## bare amorphous HfO2, tetrakis(dimethylamido)hafnium adsorbed on a full inhibitor layer of aniline (bound by aniline → C6H6N* + H*; 1.7 per nm²), 1.19 nm² cell
transition-state theory on optB88-vdW//r2SCAN+rVV10 results
remark: not checked against measurements; one patch of a glass that a learned potential made; with estimated vibrations
Arrhenius activation energy for molecular desorption (250 °C): 1.75 eV
log10(k_des/s⁻¹) for molecular desorption at 150 °C: 2.2
log10(k_des/s⁻¹) for molecular desorption at 250 °C: 6.1
log10(k_des/s⁻¹) for molecular desorption at 350 °C: 8.8

## clean TiN (100) facet, tricarbonyl(trimethylenemethane)ruthenium adsorbed on a full inhibitor layer of trimethoxy(phenyl)silane (bound by SiPh(OMe)3 → SiC8H11O2* + CH3O*; 1.1 per nm²), 1.78 nm² cell
transition-state theory on optB88-vdW//r2SCAN+rVV10 results
remark: not checked against measurements; the adsorbed precursor has a lower state, perhaps behind a barrier; with estimated vibrations
Arrhenius activation energy for molecular desorption (250 °C): 0.95 eV
log10(k_des/s⁻¹) for molecular desorption at 150 °C: 8.3
log10(k_des/s⁻¹) for molecular desorption at 250 °C: 10.5
log10(k_des/s⁻¹) for molecular desorption at 350 °C: 11.9